First-principles data

## tetragonal double perovskite Sr₂GaSbO₆
hybrid DFT (HSE06) results
remark: with a line 88% as strong at 247 cm⁻¹
wavenumber of the most intense infrared band calculated with HSE06: 661 1/cm

## LiCaCl3 (space group Cmc21)
HSE06+D3 results
remark: with a line 94% as strong at 378 cm⁻¹
wavenumber of the most intense infrared band calculated with HSE06: 241 1/cm

## Cu₂CoSiO₅ (space group C2/m, no. 12)
hybrid DFT (HSE06) results
remark: with a line 88% as strong at 890 cm⁻¹
wavenumber of the most intense infrared band calculated with HSE06: 934 1/cm

## LaCoO₃ (space group R3̄c, no. 167)
hybrid DFT (HSE06) results
remark: with a line 84% as strong at 437 cm⁻¹
wavenumber of the most intense infrared band calculated with HSE06: 538 1/cm

## Mg₂HgCdS₄ (space group I4̄2m, no. 121)
hybrid DFT (HSE06) results
remark: with a line 94% as strong at 240 cm⁻¹
wavenumber of the most intense infrared band calculated with HSE06: 339 1/cm

## Ga₂AlN₃ (space group Cmc2₁, no. 36)
hybrid DFT (HSE06) results
remark: with a line 85% as strong at 593 cm⁻¹
wavenumber of the most intense infrared band calculated with HSE06: 562 1/cm

## tetragonal Ba₂CoSi₂O₇
hybrid DFT (HSE06) results
remark: with a line 90% as strong at 979 cm⁻¹
wavenumber of the most intense infrared band calculated with HSE06: 884 1/cm

## Ca₂Mn₃O₈ (space group C2/m, no. 12)
hybrid DFT (HSE06) results
remark: with a line 85% as strong at 495 cm⁻¹
wavenumber of the most intense infrared band calculated with HSE06: 400 1/cm

## Sr₂LaNbO₆ (space group P2₁/c, no. 14)
hybrid DFT (HSE06) results
remark: with a line 93% as strong at 150 cm⁻¹
wavenumber of the most intense infrared band calculated with HSE06: 310 1/cm

## Mn₃O₂F₄ (space group P4₂/mnm, no. 136)
hybrid DFT (HSE06) results
remark: with a line 91% as strong at 355 cm⁻¹
wavenumber of the most intense infrared band calculated with HSE06: 618 1/cm

## Ruddlesden-Popper Ca₃Ti₂O₇
hybrid DFT (HSE06) results
remark: with a line 98% as strong at 125 cm⁻¹
wavenumber of the most intense infrared band calculated with HSE06: 348 1/cm

## TmCoO3 (space group Pnma)
hybrid DFT (HSE06) results
remark: with a line 94% as strong at 551 cm⁻¹
wavenumber of the most intense infrared band calculated with HSE06: 598 1/cm